Computed values

compound	symmetry	case	method	remark	result
Fe7Ni	C2/m	-	LDA (VWN)	-	density of electronic states g(E) within roughly 0.2 eV on either side of the Fermi level 1.034 states/eV per atom; spin polarization P close to the Fermi level 0.49 %; maximum spin magnetic moment on a single atom 2.450 μB
trigonal WTa₂	P3̄m1	-	GGA-PBEsol	-	density of electronic states g(E) within roughly 0.2 eV on either side of the Fermi level 1.102 states/eV per atom
orthorhombic ScBN₂	Cmm2	fixed AlBN₂ cell	r2SCAN+rVV10	-	density of electronic states g(E) within roughly 0.2 eV on either side of the Fermi level 0.182 states/eV per atom; mean Fermi speed 5.244 10⁵ m/s
trigonal CoNiSn₂	P3̄m1	-	GGA-PBEsol	-	density of electronic states g(E) within roughly 0.2 eV on either side of the Fermi level 0.611 states/eV per atom; mean Fermi speed 5.595 10⁵ m/s
Ge2Si	I4/mmm	-	GGA-PBE	-	density of electronic states g(E) within roughly 0.2 eV on either side of the Fermi level 0.437 states/eV per atom; mean Fermi speed 11.18 10⁵ m/s; total energy with respect to the P3m1 structure 372.4 meV per atom
trigonal Cu₂CdSiO₄	P3̄m1	-	rVV10	-	density of electronic states g(E) within roughly 0.2 eV on either side of the Fermi level 0.399 states/eV per atom; spin polarization P close to the Fermi level -28.12 %; maximum spin magnetic moment on a single atom 0.123 μB
AgIn2Bi	P4/mmm	-	revTPSS	doubtful	density of electronic states g(E) within roughly 0.2 eV on either side of the Fermi level 0.443 states/eV per atom; mean Fermi speed 9.408 10⁵ m/s
Pd	Fd-3m	-	LDA	-	density of electronic states g(E) within roughly 0.2 eV on either side of the Fermi level 1.438 states/eV per atom
MoP	P-6m2	-	PW91	-	density of electronic states g(E) within roughly 0.2 eV on either side of the Fermi level 0.384 states/eV per atom; mean Fermi speed 6.275 10⁵ m/s
tetragonal Sr₂RuZrO₆	P4/mmm	under 8 GPa	vdW-DF-cx	-	density of electronic states g(E) within roughly 0.2 eV on either side of the Fermi level 0.459 states/eV per atom
tetragonal HfZrCN	P4/mmm	-	GGA-PBE	-	density of electronic states g(E) within roughly 0.2 eV on either side of the Fermi level 0.234 states/eV per atom; mean Fermi speed 8.589 10⁵ m/s; Hill-averaged shear modulus G_H 184.2 GPa; VRH Young's modulus 442.6 GPa; c11 483.6 GPa; c12 144.1 GPa
monoclinic Ta₃Ge₂Si₄	C2	uniaxial strain ε = -1% along [100]	GGA-PBEsol	-	density of electronic states g(E) within roughly 0.2 eV on either side of the Fermi level 0.383 states/eV per atom
rock-salt VO	-	-	SCAN	not the ground state; doubtful	density of electronic states g(E) within roughly 0.2 eV on either side of the Fermi level 1.182 states/eV per atom; mean Fermi speed 4.139 10⁵ m/s
C15 ZrV2	Fd-3m	-1.2% biaxial strain in the (001) plane	AM05	-	density of electronic states g(E) within roughly 0.2 eV on either side of the Fermi level 1.912 states/eV per atom; strain energy per atom 1.273 meV per atom; average in-plane stress (tensile positive) -0.948 GPa
monoclinic Li₄HgGeO₄	C2/m	under 12 GPa	GGA-PBEsol	doubtful	density of electronic states g(E) within roughly 0.2 eV on either side of the Fermi level 0.133 states/eV per atom
trigonal HfCrN₂	P3̄m1	-	SCAN	-	density of electronic states g(E) within roughly 0.2 eV on either side of the Fermi level 0.225 states/eV per atom; mean Fermi speed 5.209 10⁵ m/s; spin polarization P close to the Fermi level 21.74 %; maximum spin magnetic moment on a single atom 2.443 μB
trigonal MgCd₂GeO₄	P3m1	-	GGA-PBE	-	density of electronic states g(E) within roughly 0.2 eV on either side of the Fermi level 0.113 states/eV per atom
cubic W₆GaAl	Pm3̄	-	GGA-PBEsol	-	density of electronic states g(E) within roughly 0.2 eV on either side of the Fermi level 0.399 states/eV per atom
rhombohedral NbMo	R3̄m	fixed WMo cell	GGA-PBE	-	density of electronic states g(E) within roughly 0.2 eV on either side of the Fermi level 0.959 states/eV per atom
tetragonal BaYAs	I4/mmm	-	AM05	-	density of electronic states g(E) within roughly 0.2 eV on either side of the Fermi level 0.980 states/eV per atom
monoclinic PtNiGe₂	P2₁/m	-	GGA-PBEsol	-	density of electronic states g(E) within roughly 0.2 eV on either side of the Fermi level 0.351 states/eV per atom
FeB-type TiSi	Pnma	uniaxial strain ε = +1.5% along [001]	GGA-PBE	-	density of electronic states g(E) within roughly 0.2 eV on either side of the Fermi level 0.329 states/eV per atom; strain energy per atom 2.686 meV per atom; uniaxial stress (tension positive) 3.923 GPa
tetragonal NbCrN₂	P4/mmm	uniaxially strained by +3% along [100], zero transverse strain	LDA	-	density of electronic states g(E) within roughly 0.2 eV on either side of the Fermi level 0.488 states/eV per atom; mean Fermi speed 5.578 10⁵ m/s; spin polarization P close to the Fermi level 5.43 %; maximum spin magnetic moment on a single atom 2.081 μB
tetragonal TlGaBi₂	P4/mmm	(001) plane strained biaxially by +1%	LDA	doubtful	density of electronic states g(E) within roughly 0.2 eV on either side of the Fermi level 0.425 states/eV per atom; mean Fermi speed 6.569 10⁵ m/s
tetragonal Cu₃Te₂	P4mm	-	LDA	-	density of electronic states g(E) within roughly 0.2 eV on either side of the Fermi level 0.408 states/eV per atom
monoclinic GaInAsSb	C2/m	-	GGA-PBEsol	-	density of electronic states g(E) within roughly 0.2 eV on either side of the Fermi level 0.378 states/eV per atom
CsCl-type CoSi	Pm3̄m	-	GGA-PBEsol	-	density of electronic states g(E) within roughly 0.2 eV on either side of the Fermi level 0.880 states/eV per atom; spin polarization P close to the Fermi level -54.91 %; maximum spin magnetic moment on a single atom 0.506 μB; total energy with respect to the P213 structure 208.4 meV per atom
tetragonal Fe₂Pt₃Ni₃	P4̄m2	(001) plane strained biaxially by -1%	GGA-PBE	-	density of electronic states g(E) within roughly 0.2 eV on either side of the Fermi level 0.781 states/eV per atom; spin polarization P close to the Fermi level -56.90 %; maximum spin magnetic moment on a single atom 3.132 μB
rock-salt LaTe	-	-	LAK	-	density of electronic states g(E) within roughly 0.2 eV on either side of the Fermi level 0.702 states/eV per atom; mean Fermi speed 6.596 10⁵ m/s
Fe2RuPb	Fm-3m	-	r²SCAN	-	density of electronic states g(E) within roughly 0.2 eV on either side of the Fermi level 0.887 states/eV per atom; mean Fermi speed 3.479 10⁵ m/s; spin polarization P close to the Fermi level -55.40 %; maximum spin magnetic moment on a single atom 2.728 μB
orthorhombic CaCdMn₂Bi₄	Pmm2	-	r²SCAN	-	density of electronic states g(E) within roughly 0.2 eV on either side of the Fermi level 0.318 states/eV per atom; maximum spin magnetic moment on a single atom 4.164 μB
TiCo2Al	P4/mmm	-1.6% uniaxial strain along [001]	SCAN	-	density of electronic states g(E) within roughly 0.2 eV on either side of the Fermi level 0.657 states/eV per atom; mean Fermi speed 3.079 10⁵ m/s